Task: estimate the r2SCAN shifted to the HSE06 gap result for CF2GdKO3 [Fddd, orthorhombic].
Answer: refractive index at 589 nm (along a) 1.62, refractive index at 589 nm (along b) 1.54 and refractive index at 589 nm (along c) 1.63